With harmonic transition-state theory on r2SCAN+rVV10//rev-vdW-DF2, we obtain for the reaction SiHN(CH3)2* → N(CH3)2* + SiH* on Si/Ti-terminated C54-TiSi2(131) (axes a < b < c) (remark: the same calculation in rev-vdW-DF2 missed its lab check on barriers) a log₁₀ of the forward rate constant k_f (s⁻¹) at 200 °C of 10.2, a log₁₀ of the forward rate constant k_f (s⁻¹) at 300 °C of 10.8, a log₁₀ of the forward rate constant k_f (s⁻¹) at 400 °C of 11.2 and a base-10 logarithm of the per-site reverse rate constant in s⁻¹ at 300 °C and unit coverages of 10.9.

Calculations on Ag1 Cd1 (Pm-3m) (r2SCAN-optimized geometry) with HSE06 + Boltzmann transport with a constant mean free path (remark: the same calculation in r2SCAN missed its lab check; the lattice has imaginary phonons at 295 K in one or more functionals; the mean Hall coefficient's sign depends on the scattering that is assumed) yield an apparent Hall density at T = 295 K based on the magnitude of the average R_H of 11.2 ×10²² cm⁻³ and a Hall mobility at 295 K divided by the mean free path in nm of 0.609 cm² V⁻¹ s⁻¹.